DFT results

At the MACE-MPA-0 (machine-learned potential) level, BaTi2AlO6 (Cm) shows an atomic volume of 11.4 Å3/atom.
At the MVS level, CsKPb2As2 (P3m1) shows a harmonic mean of the directional hole effective masses of 0.494 m_0.
At the r2SCAN level, Sb₃Al₂P₃As₂ (R3m, No. 160) shows a computed VBM–CBM gap of 0.00 eV.
At the HSE06+D3(BJ) level, C₇H₅IO₂ (P2₁, No. 4) (at p = 1.5 GPa) shows a computed lowest direct band-gap energy E_dir of 2.939 eV.
At the GFN1-xTB (tight binding) level, the lead tin zinc selenide Pb₅SnZnSe₇ (R3m, No. 160) shows an atomic volume of 25.0 Å3/atom.
At the HSE06 level, La7YO12 (Pm) (at 12 GPa) shows an onset of the high-absorption region (α ≥ 10/μm) of 5.329 eV, a reflectance (589 nm) of 13.40 %, an index of refraction at 589 nm of 2.155, an extinction coefficient at 589 nm of 0.000, an index of refraction at 193 nm of 2.749 and an extinction coefficient at 193 nm of 0.453.
At the rMGGAC level, intermetallic Nb₂CrFe₃ (P6₃/mmc, No. 194) (remark: doubtful) shows a N(E) within ~0.4 eV of E_F of 0.885 states/eV per atom, a spin polarisation in the vicinity of the Fermi level of 0.35 % and a maximum atom-resolved spin moment of 2.379 μB.
According to HISS, Pb₃BeSSe₃ (Cm, No. 8) has a computed VBM–CBM gap of 1.63 eV.